DFT results

HSE predicts that ZnGePAs in Cc has an enthalpy of formation of -0.26 eV/atom.
GGA-PBEsol gives PtB in I4/mmm an enthalpy of formation of -0.15 eV/atom.
GGA-PBEsol predicts that TiRh$_{2}$Au$_{6}$ in Immm has an enthalpy of formation of -0.14 eV/atom.
LDA gives Li4BaBi2 in R-3m (remark: doubtful: it includes the strain energy of another functional's geometry) an enthalpy of formation of -0.73 eV/atom.